Computed values

ZnS [#156], I_S defect (site 6 of 8), 1-in-24 replacement / SOGGA (remark: doubtful: it includes the strain energy of another functional's geometry) / substitution energy 2.67 eV
(100)-oriented Sc5Ga2N7 surface [#12], 9.8 Å thin film / r2SCAN+SOC / ionization potential 5.10 eV
(11-20)-oriented InAl3PAs3 surface [#156], 8.1 Å thin film / r²SCAN / ionization potential 5.64 eV
Al12Si [Im-3], (001) surface, 7.6 Å film / HISS (remark: doubtful: it includes the strain energy of another functional's geometry) / surface energy 0.91 J/m2